First-principles data

Q: What does r2SCAN and HSE06 give for rhombohedral EuOF?
A: The frequency ω of the strongest infrared-active mode is 371 cm⁻¹, the maximum IR mode intensity is 613 km/mol, the total intensity of the IR-active modes is 1471 km/mol and the maximum polar-mode LO frequency ωLO is 547 cm⁻¹.